Computed values

With r²SCAN+rVV10, we obtain for C28H20CoN8O12 (C2) an effective mass of electrons along the crystallographic c axis of 8.2 m₀ and a m_e*[010] of 26 m₀.
With r²SCAN+U, we obtain for SrCo2(HAsO4)(AsO4)(OH)·H2O (P21/c) a conduction-band effective mass at 11° from the c axis of 0.47 m₀, a m_e*[010] of 0.49 m₀ and an electron effective mass at 11° from the normal to the bc plane of 0.50 m₀.
Calculations on K2MnSi3O8 (P1) with r²SCAN+U yield a m_e* at 30° from [1−10] of 0.49 m₀, a m_e* at 16° from [11−1] of 0.50 m₀ and a conduction-band effective mass at 17° from the c axis of 0.51 m₀.
With r2SCAN, we obtain for Pt2SeS (P-4m2) an effective mass of electrons in the (001) plane of 0.91 m₀ and an effective mass of electrons along the crystallographic c axis of 0.66 m₀.